| compound | symmetry | system | functional | DOS within ~0.2 eV of EF [states/eV per atom] | Fermi velocity averaged over the Fermi surface [10⁵ m/s] |
|---|---|---|---|---|---|
| cubic YCu | Pm-3m | at 2 GPa | DFT (PBE) | 0.574 | 5.937 |